Simulation summary

crystal & symmetry & method & remark & result \\
\hline
Sr$_3$InO & #221 & r2SCAN+rVV10 & metallic, and in good metals electrons carry most of the heat & electronic thermal conductivity at 300 K from the Wiedemann–Franz law (r2SCAN) 11 W m-1 K-1; K/μ 1.47; longitudinal speed of sound 4.24 km/s; sound velocity v$_T$ (shear mode) 2.53 km/s; average sound velocity 2.80 km/s; Debye temperature (Θ$_D$) 275 K; minimum lattice thermal conductivity κ$_{min}$ 0.56 W m-1 K-1 \\
Rh$_3$CuAl$_2$ & #123 & DFT (r2SCAN) & metallic, and in good metals electrons carry most of the heat & Wiedemann–Franz estimate of the electron thermal conductivity in PBEsol at 300 K 83 W m-1 K-1; K/μ 2.06; longitudinal speed of sound 6.22 km/s; sound velocity v$_T$ (shear mode) 3.38 km/s; average sound velocity 3.77 km/s; Debye temperature (Θ$_D$) 477 K; minimum lattice thermal conductivity κ$_{min}$ 1.3 W m-1 K-1 \\
Ti$_6$ZnSn & #200 & DFT (r2SCAN) & metallic, and in good metals electrons carry most of the heat & electronic thermal conductivity κ$_e$ at 300 K estimated using the Wiedemann-Franz law 8.5 W m-1 K-1; K/μ 1.82; longitudinal speed of sound 5.83 km/s; sound velocity v$_T$ (shear mode) 3.28 km/s; average sound velocity 3.65 km/s; Debye temperature (Θ$_D$) 422 K; minimum lattice thermal conductivity κ$_{min}$ 1.0 W m-1 K-1 \\
Sc$_4$CO$_2$N & #139 & DFT (r2SCAN) & metallic, and in good metals electrons carry most of the heat & electronic thermal conductivity κ$_e$ at 300 K estimated using the Wiedemann-Franz law 49 W m-1 K-1; K/μ 1.28; longitudinal speed of sound 9.60 km/s; sound velocity v$_T$ (shear mode) 5.94 km/s; average sound velocity 6.55 km/s; Debye temperature (Θ$_D$) 864 K; minimum lattice thermal conductivity κ$_{min}$ 2.3 W m-1 K-1 \\
HfZr$_3$C$_4$ & #221 & DFT (r2SCAN) & metallic, and in good metals electrons carry most of the heat & electronic thermal conductivity κ$_e$ at 300 K estimated using the Wiedemann-Franz law 40 W m-1 K-1; K/μ 1.32; longitudinal speed of sound 7.66 km/s; sound velocity v$_T$ (shear mode) 4.70 km/s; average sound velocity 5.19 km/s; Debye temperature (Θ$_D$) 658 K; minimum lattice thermal conductivity κ$_{min}$ 1.7 W m-1 K-1 \\
LaGa3Al & I4mm & DFT (r2SCAN) & metallic, and in good metals electrons carry most of the heat & electronic thermal conductivity κ$_e$ at 300 K estimated using the Wiedemann-Franz law 27 W m-1 K-1; K/μ 3.11; longitudinal speed of sound 4.14 km/s; sound velocity v$_T$ (shear mode) 1.96 km/s; average sound velocity 2.21 km/s; Debye temperature (Θ$_D$) 239 K; minimum lattice thermal conductivity κ$_{min}$ 0.59 W m-1 K-1 \\
Ti2Au2C & R-3m & DFT (r2SCAN) & metallic, and in good metals electrons carry most of the heat & electronic thermal conductivity κ$_e$ at 300 K estimated using the Wiedemann-Franz law 13 W m-1 K-1; K/μ 2.42; longitudinal speed of sound 4.62 km/s; sound velocity v$_T$ (shear mode) 2.38 km/s; average sound velocity 2.67 km/s; Debye temperature (Θ$_D$) 324 K; minimum lattice thermal conductivity κ$_{min}$ 0.87 W m-1 K-1 \\
Ca$_2$RuRhGe$_2$ & #115 & DFT (r2SCAN) & metallic, and in good metals electrons carry most of the heat & Wiedemann–Franz estimate of the electron thermal conductivity in PBEsol at 300 K 17 W m-1 K-1; K/μ 1.60; longitudinal speed of sound 4.91 km/s; sound velocity v$_T$ (shear mode) 2.87 km/s; average sound velocity 3.18 km/s; Debye temperature (Θ$_D$) 347 K; minimum lattice thermal conductivity κ$_{min}$ 0.80 W m-1 K-1 \\